Relaxed structures from a DFT study of these cases:
- cleavage on the (110) plane of HfSi2 (Cmcm); C49 structure, axes c < a < b
- the (110) surface of HfSi2 (Cmcm); C49 structure, axes c < a < b, cut between atomic planes 0.70 Å apart, with Si outermost on both sides

They can include metastable forms, forms that only their symmetry keeps from distorting, and reference structures, such as a clean host or a free molecule. Many lattices were held, and may come from another functional. Learned potentials proposed many of the starting structures, and made any amorphous part.

A slab (10 Hf and 20 Si atoms), relaxed in r2SCAN with the first 8 atoms held:
30
Lattice="3.6416 0 0 0 7.5237 0 0 0 29.5" pbc="T T F"
Si 0.91 1.766 12.645
Si 2.731 4.553 13.343
Si 0.91 6.054 13.719
Si 2.731 1.316 14.417
Hf 0.91 3.361 14.929
Hf 2.731 6.357 15.679
Si 0.91 0.878 16.191
Si 2.731 3.664 16.889
Si 2.731 6.557 6.203
Si 0.91 0.429 6.471
Si 2.731 3.036 7.432
Hf 0.91 5.16 7.805
Hf 2.731 0.593 8.63
Si 0.91 2.671 9.056
Si 2.731 5.347 9.749
Si 0.91 6.858 10.139
Si 2.731 2.199 10.894
Hf 0.91 4.248 11.409
Hf 2.731 7.234 12.127
Si 0.91 5.151 17.26
Si 2.731 0.424 17.989
Hf 0.91 2.484 18.49
Hf 2.731 5.461 19.2
Si 0.91 0.002 19.737
Si 2.731 2.818 20.474
Si 0.91 4.326 20.827
Si 2.731 7.049 21.586
Hf 0.91 1.585 21.972
Hf 2.731 4.615 22.683
Si 0.91 6.676 23.2

A slab (10 Hf and 20 Si atoms), relaxed in r2SCAN with the first 8 atoms held:
30
Lattice="3.6416 0 0 0 7.5237 0 0 0 29.5" pbc="T T F"
Hf 0.91 3.361 12.592
Hf 2.731 6.357 13.343
Si 0.91 0.878 13.855
Si 2.731 3.664 14.553
Si 0.91 5.165 14.929
Si 2.731 0.428 15.626
Hf 0.91 2.472 16.138
Hf 2.731 5.469 16.889
Hf 2.731 0.594 6.513
Si 0.91 2.558 6.864
Si 2.731 5.38 7.224
Si 0.91 6.773 7.804
Si 2.731 2.203 8.528
Hf 0.91 4.255 9.034
Hf 2.731 7.217 9.799
Si 0.91 1.744 10.337
Si 2.731 4.538 10.99
Si 0.91 6.037 11.378
Si 2.731 1.313 12.054
Si 0.91 7.517 17.427
Si 2.731 2.793 18.103
Si 0.91 4.291 18.492
Si 2.731 7.086 19.144
Hf 0.91 1.613 19.683
Hf 2.731 4.575 20.447
Si 0.91 6.627 20.954
Si 2.731 2.056 21.677
Si 0.91 3.449 22.257
Si 2.731 6.272 22.618
Hf 0.91 0.712 22.969

A slab (10 Hf and 20 Si atoms), relaxed in r2SCAN with the first 8 atoms held:
30
Lattice="3.6416 0 0 0 7.5237 0 0 0 30.9" pbc="T T F"
Si 0.91 1.766 13.343
Si 2.731 4.553 14.041
Si 0.91 6.054 14.417
Si 2.731 1.316 15.114
Hf 0.91 3.361 15.626
Hf 2.731 6.357 16.377
Si 0.91 0.878 16.889
Si 2.731 3.664 17.587
Si 0.91 7.156 7.049
Si 0.91 1.848 7.11
Si 2.731 3.122 8.044
Hf 0.91 5.131 8.621
Hf 2.731 0.587 9.199
Si 0.91 2.634 9.821
Si 2.731 5.475 10.491
Si 0.91 6.973 10.846
Si 2.731 2.183 11.566
Hf 0.91 4.255 12.092
Hf 2.731 7.238 12.814
Si 0.91 5.161 17.953
Si 2.731 0.435 18.685
Hf 0.91 2.487 19.181
Hf 2.731 5.466 19.882
Si 0.91 7.508 20.51
Si 2.731 2.813 21.174
Si 0.91 4.353 21.539
Si 2.731 7.052 22.197
Hf 0.91 1.609 22.771
Hf 2.731 4.581 23.383
Si 2.731 2.442 24.761

A slab (10 Hf and 20 Si atoms), relaxed in r2SCAN with the first 8 atoms held:
30
Lattice="3.6416 0 0 0 7.5237 0 0 0 29.5" pbc="T T F"
Si 0.91 1.766 12.645
Si 2.731 4.553 13.343
Si 0.91 6.054 13.719
Si 2.731 1.316 14.417
Hf 0.91 3.361 14.929
Hf 2.731 6.357 15.679
Si 0.91 0.878 16.191
Si 2.731 3.664 16.889
Si 2.731 1.243 5.918
Si 0.91 7.451 6.528
Si 2.731 3.115 7.366
Hf 0.91 5.142 7.885
Hf 2.731 0.59 8.657
Si 0.91 2.63 9.021
Si 2.731 5.435 9.781
Si 0.91 6.904 10.188
Si 2.731 2.196 10.882
Hf 0.91 4.243 11.39
Hf 2.731 7.224 12.142
Si 0.91 5.155 17.263
Si 2.731 0.423 17.992
Hf 0.91 2.484 18.491
Hf 2.731 5.462 19.201
Si 0.91 0.006 19.743
Si 2.731 2.817 20.474
Si 0.91 4.325 20.826
Si 2.731 7.053 21.59
Hf 0.91 1.592 21.976
Hf 2.731 4.613 22.683
Si 0.91 6.677 23.2

A slab (10 Hf and 20 Si atoms), relaxed in r2SCAN with the first 8 atoms held:
30
Lattice="3.6416 0 0 0 7.5237 0 0 0 29.5" pbc="T T F"
Si 0.91 1.766 12.645
Si 2.731 4.553 13.343
Si 0.91 6.054 13.719
Si 2.731 1.316 14.417
Hf 0.91 3.361 14.929
Hf 2.731 6.357 15.679
Si 0.91 0.878 16.191
Si 2.731 3.664 16.889
Si 2.731 1.25 5.919
Si 0.91 7.462 6.527
Si 2.731 3.121 7.371
Hf 0.91 5.145 7.88
Hf 2.731 0.596 8.656
Si 0.91 2.633 9.024
Si 2.731 5.44 9.779
Si 0.91 6.91 10.185
Si 2.731 2.203 10.882
Hf 0.91 4.247 11.387
Hf 2.731 7.227 12.139
Si 0.91 5.162 17.257
Si 2.731 0.44 17.964
Hf 0.91 2.481 18.482
Hf 2.731 5.479 19.19
Si 0.91 7.511 19.835
Si 2.731 2.858 20.455
Si 0.91 4.387 20.836
Si 2.731 7.081 21.54
Hf 0.91 1.643 21.997
Hf 2.731 4.478 22.758
Si 0.91 3.193 24.137

A slab (10 Hf and 20 Si atoms, net moment 1.1 μB), relaxed in r2SCAN with the first 8 atoms held:
30
Lattice="3.6416 0 0 0 7.5237 0 0 0 29.5" pbc="T T F"
Si 0.91 1.766 12.645
Si 2.731 4.553 13.343
Si 0.91 6.054 13.719
Si 2.731 1.316 14.417
Hf 0.91 3.361 14.929
Hf 2.731 6.357 15.679
Si 0.91 0.878 16.191
Si 2.731 3.664 16.889
Si 2.731 1.244 5.917
Si 0.91 7.452 6.53
Si 2.731 3.115 7.366
Hf 0.91 5.143 7.886
Hf 2.731 0.591 8.658
Si 0.91 2.63 9.021
Si 2.731 5.437 9.783
Si 0.91 6.907 10.19
Si 2.731 2.196 10.882
Hf 0.91 4.243 11.391
Hf 2.731 7.224 12.143
Si 0.91 5.156 17.262
Si 2.731 0.425 17.988
Hf 0.91 2.483 18.491
Hf 2.731 5.466 19.2
Si 0.91 0.002 19.741
Si 2.731 2.819 20.471
Si 0.91 4.33 20.823
Si 2.731 7.067 21.593
Hf 0.91 1.595 21.956
Hf 2.731 4.625 22.675
Si 0.91 6.671 23.204

A slab (20 Hf and 40 Si atoms, net moment 2.1 μB), relaxed in r2SCAN with the first 16 atoms held:
60
Lattice="3.6416 0 0 0 15.0473 0 0 0 29.5" pbc="T T F"
Si 0.91 1.766 12.645
Si 0.91 9.29 12.645
Si 2.731 4.553 13.343
Si 2.731 12.076 13.343
Si 0.91 6.054 13.719
Si 0.91 13.577 13.719
Si 2.731 1.316 14.417
Si 2.731 8.84 14.417
Hf 0.91 3.361 14.929
Hf 0.91 10.884 14.929
Hf 2.731 6.357 15.679
Hf 2.731 13.881 15.679
Si 0.91 0.878 16.191
Si 0.91 8.402 16.191
Si 2.731 3.664 16.889
Si 2.731 11.188 16.889
Si 2.731 1.243 5.916
Si 2.731 8.767 5.916
Si 0.91 7.452 6.528
Si 0.91 14.976 6.528
Si 2.731 3.115 7.364
Si 2.731 10.638 7.364
Hf 0.91 5.143 7.885
Hf 0.91 12.666 7.885
Hf 2.731 0.591 8.657
Hf 2.731 8.114 8.657
Si 0.91 2.63 9.02
Si 0.91 10.153 9.02
Si 2.731 5.435 9.781
Si 2.731 12.959 9.781
Si 0.91 6.906 10.188
Si 0.91 14.43 10.188
Si 2.731 2.195 10.882
Si 2.731 9.719 10.882
Hf 0.91 4.243 11.39
Hf 0.91 11.766 11.39
Hf 2.731 7.224 12.143
Hf 2.731 14.748 12.143
Si 0.91 5.155 17.261
Si 0.91 12.679 17.261
Si 2.731 0.425 17.987
Si 2.731 7.949 17.987
Hf 0.91 2.483 18.492
Hf 0.91 10.007 18.492
Hf 2.731 5.466 19.2
Hf 2.731 12.99 19.2
Si 0.91 0.002 19.739
Si 0.91 7.526 19.739
Si 2.731 2.82 20.471
Si 2.731 10.344 20.471
Si 0.91 4.33 20.823
Si 0.91 11.854 20.823
Si 2.731 7.067 21.592
Si 2.731 14.591 21.592
Hf 0.91 1.595 21.956
Hf 0.91 9.119 21.956
Hf 2.731 4.626 22.675
Hf 2.731 12.15 22.675
Si 0.91 6.673 23.205
Si 0.91 14.196 23.205

A slab (20 Hf and 40 Si atoms), relaxed in r2SCAN with the first 16 atoms held:
60
Lattice="3.6416 0 0 0 15.0473 0 0 0 29.5" pbc="T T F"
Si 0.911 1.766 12.645
Si 0.911 9.29 12.645
Si 2.731 4.553 13.343
Si 2.731 12.076 13.343
Si 0.911 6.054 13.719
Si 0.911 13.577 13.719
Si 2.731 1.316 14.417
Si 2.731 8.84 14.417
Hf 0.911 3.361 14.929
Hf 0.911 10.884 14.929
Hf 2.731 6.357 15.679
Hf 2.731 13.881 15.679
Si 0.911 0.878 16.191
Si 0.911 8.402 16.191
Si 2.731 3.664 16.889
Si 2.731 11.188 16.889
Si 2.731 1.246 5.916
Si 2.731 8.769 5.924
Si 0.911 7.456 6.531
Si 0.911 14.977 6.525
Si 2.731 3.113 7.369
Si 2.731 10.641 7.375
Hf 0.911 5.142 7.881
Hf 0.911 12.669 7.884
Hf 2.731 0.592 8.655
Hf 2.731 8.119 8.659
Si 0.911 2.628 9.025
Si 0.911 10.156 9.022
Si 2.731 5.437 9.778
Si 2.731 12.966 9.779
Si 0.911 6.909 10.187
Si 0.911 14.438 10.19
Si 2.731 2.196 10.883
Si 2.731 9.722 10.887
Hf 0.911 4.245 11.389
Hf 0.911 11.772 11.385
Hf 2.731 7.227 12.143
Hf 2.731 14.75 12.14
Si 0.911 12.665 17.235
Si 0.911 5.166 17.272
Si 2.731 0.448 17.913
Si 2.731 7.985 18.024
Hf 0.911 2.502 18.49
Hf 0.911 10.055 18.604
Hf 2.731 13.01 19.089
Hf 2.731 5.432 19.219
Si 0.911 15.012 19.642
Si 0.911 7.524 19.749
Si 2.731 2.718 20.523
Si 2.731 10.779 20.589
Si 0.911 4.252 20.838
Si 2.731 14.656 21.164
Si 2.731 7.049 21.563
Hf 0.911 12.667 21.881
Hf 0.911 1.396 22.016
Hf 0.911 9.146 21.982
Hf 2.731 4.612 22.668
Si 2.731 10.904 22.946
Si 0.911 6.632 23.159
Si 2.731 14.662 23.44

A slab (20 Hf and 40 Si atoms, net moment 2 μB), relaxed in r2SCAN with the first 16 atoms held:
60
Lattice="7.2833 0 0 3.6416 7.5237 0 0 0 29.5" pbc="T T F"
Si 0.91 1.766 12.645
Si 4.552 1.766 12.645
Si 2.731 4.553 13.343
Si 6.373 4.553 13.343
Si 4.552 6.054 13.719
Si 8.194 6.054 13.719
Si 2.731 1.316 14.417
Si 6.373 1.316 14.417
Hf 4.552 3.361 14.929
Hf 8.194 3.361 14.929
Hf 6.373 6.357 15.679
Hf 10.015 6.357 15.679
Si 0.91 0.878 16.191
Si 4.552 0.878 16.191
Si 2.731 3.664 16.889
Si 6.373 3.664 16.889
Si 2.731 1.239 5.917
Si 6.373 1.239 5.917
Si 4.552 7.444 6.524
Si 8.194 7.444 6.524
Si 2.731 3.113 7.362
Si 6.373 3.113 7.362
Hf 4.552 5.14 7.89
Hf 8.194 5.14 7.89
Hf 2.731 0.592 8.653
Hf 6.373 0.592 8.653
Si 4.552 2.629 9.018
Si 8.194 2.629 9.018
Si 2.731 5.436 9.782
Si 6.373 5.436 9.782
Si 4.552 6.906 10.187
Si 8.194 6.906 10.187
Si 2.731 2.197 10.883
Si 6.373 2.197 10.883
Hf 4.552 4.245 11.388
Hf 8.194 4.245 11.388
Hf 6.373 7.226 12.141
Hf 10.015 7.226 12.141
Si 4.552 5.154 17.263
Si 8.194 5.154 17.263
Si 2.731 0.425 17.987
Si 6.373 0.425 17.987
Hf 4.552 2.485 18.492
Hf 8.194 2.485 18.492
Hf 2.731 5.463 19.205
Hf 6.373 5.463 19.205
Si 0.91 0 19.739
Si 4.552 0 19.739
Si 2.731 2.819 20.472
Si 6.373 2.819 20.472
Si 4.552 4.327 20.828
Si 8.194 4.327 20.828
Si 6.373 7.068 21.593
Si 10.015 7.068 21.593
Hf 0.91 1.592 21.953
Hf 4.552 1.592 21.953
Hf 2.731 4.626 22.678
Hf 6.373 4.626 22.678
Si 4.552 6.674 23.207
Si 8.194 6.674 23.207

A slab (20 Hf and 40 Si atoms), relaxed in r2SCAN with the first 16 atoms held:
60
Lattice="7.2833 0 0 3.6416 7.5237 0 0 0 30.6" pbc="T T F"
Si 2.732 4.552 13.342
Si 6.373 4.552 13.342
Si 4.552 6.053 13.718
Si 8.194 6.053 13.718
Si 2.732 1.316 14.416
Si 6.373 1.316 14.416
Hf 4.552 3.36 14.928
Hf 8.194 3.36 14.928
Hf 6.373 6.357 15.679
Hf 10.015 6.357 15.679
Si 0.911 0.878 16.191
Si 4.552 0.878 16.191
Si 2.732 3.664 16.889
Si 6.373 3.664 16.889
Si 4.552 5.165 17.265
Si 8.194 5.165 17.265
Si 10.091 6.578 6.295
Si 4.475 0.017 6.621
Si 6.343 3.115 7.415
Si 2.742 3.049 7.455
Hf 4.453 5.127 7.822
Hf 8.234 5.119 7.887
Hf 2.802 0.594 8.614
Hf 6.332 0.614 8.613
Si 8.179 2.632 8.984
Si 4.552 2.67 9.055
Si 6.359 5.383 9.717
Si 2.728 5.388 9.798
Si 4.548 6.913 10.097
Si 8.197 6.885 10.168
Si 2.74 2.201 10.883
Si 6.37 2.196 10.882
Hf 8.184 4.242 11.398
Hf 4.551 4.266 11.4
Hf 6.373 7.224 12.111
Hf 10.022 7.229 12.124
Si 0.913 1.769 12.622
Si 4.547 1.766 12.624
Si 2.73 0.424 17.986
Si 6.379 0.427 17.983
Hf 4.545 2.488 18.483
Hf 8.194 2.493 18.496
Hf 2.733 5.451 19.207
Hf 6.383 5.475 19.21
Si 4.544 7.516 19.724
Si 8.198 7.521 19.725
Si 6.37 2.832 20.44
Si 2.736 2.804 20.51
Si 4.556 4.329 20.809
Si 8.208 4.334 20.89
Si 10.015 7.047 21.552
Si 6.388 7.084 21.624
Hf 0.84 1.599 21.993
Hf 4.593 1.579 21.994
Hf 6.334 4.598 22.72
Hf 2.831 4.59 22.785
Si 8.224 6.602 23.192
Si 4.542 6.668 23.152
Si 6.451 2.177 23.986
Si 4.476 3.139 24.312

A slab (20 Hf and 40 Si atoms, net moment 0.6 μB), relaxed in r2SCAN with the first 16 atoms held:
60
Lattice="3.6416 0 0 0 15.0473 0 0 0 29.5" pbc="T T F"
Si 0.911 1.766 12.645
Si 0.911 9.29 12.645
Si 2.731 4.553 13.343
Si 2.731 12.076 13.343
Si 0.911 6.054 13.719
Si 0.911 13.577 13.719
Si 2.731 1.316 14.417
Si 2.731 8.84 14.417
Hf 0.911 3.361 14.929
Hf 0.911 10.884 14.929
Hf 2.731 6.357 15.679
Hf 2.731 13.881 15.679
Si 0.911 0.878 16.191
Si 0.911 8.402 16.191
Si 2.731 3.664 16.889
Si 2.731 11.188 16.889
Si 2.731 1.248 5.915
Si 2.731 8.77 5.923
Si 0.911 7.458 6.529
Si 0.911 14.979 6.525
Si 2.731 3.115 7.369
Si 2.731 10.643 7.372
Hf 0.911 5.142 7.879
Hf 0.911 12.669 7.884
Hf 2.731 0.593 8.654
Hf 2.731 8.12 8.658
Si 0.911 2.629 9.026
Si 0.911 10.157 9.021
Si 2.731 5.438 9.777
Si 2.731 12.968 9.78
Si 0.911 6.912 10.186
Si 0.911 14.439 10.19
Si 2.731 2.196 10.884
Si 2.731 9.721 10.887
Hf 0.911 4.246 11.388
Hf 0.911 11.771 11.385
Hf 2.731 7.228 12.141
Hf 2.731 14.751 12.14
Si 0.911 12.663 17.234
Si 0.911 5.168 17.271
Si 2.731 0.451 17.914
Si 2.731 7.986 18.023
Hf 0.911 2.504 18.493
Hf 0.911 10.052 18.603
Hf 2.731 13.01 19.086
Hf 2.731 5.433 19.215
Si 0.911 15.009 19.644
Si 0.911 7.522 19.75
Si 2.731 2.72 20.532
Si 2.731 10.779 20.59
Si 0.911 4.261 20.841
Si 2.731 14.662 21.163
Si 2.731 7.046 21.571
Hf 0.911 12.671 21.868
Hf 0.911 1.394 22.027
Hf 0.911 9.14 21.983
Hf 2.731 4.592 22.68
Si 2.731 10.903 22.945
Si 0.911 6.628 23.174
Si 2.731 14.647 23.439
